Computed values

- HfPtPdCu intermetallic in I-4m2, +2.4% biaxial strain in the (001) plane: r2SCAN meta-GGA theoretical bandgap energy 0.00 eV
- spinel MgV2O4 in Fd-3m, +3% biaxial strain in the (001) plane, other dimensions held: MACE-MPA-0 (machine-learned potential) (remark: not the ground state) total energy per atom referenced to zero strain 20.95 meV per atom, mean in-plane stress σ_∥ (positive = tensile) 9.210 GPa
- SrLa2HfO6 (strontium lanthanum hafnium oxide) in R3: HSE06 hybrid DFT (remark: without LO-TO splitting) ω_max(Γ) 637 cm⁻¹
- Ga5AlP5As in P3m1: HSE06 hybrid DFT theoretical bandgap energy 2.05 eV
- PtCu3 intermetallic in P63/mmc: vdW-DF2 volume per atom 14.3 A^3/atom
- In3PAsSb in Cm: DFT (PBEsol) (remark: without LO-TO splitting) ω_max(Γ) 300 cm⁻¹
- AlTiTa intermetallic in P4/nmm: AM05 (remark: doubtful: it includes the strain energy of another functional's geometry) formation energy from the elements -0.12 eV per atom
- TiBiSe2 in P-6m2: rSCAN magnetization M 0.21 Bohr magnetons per atom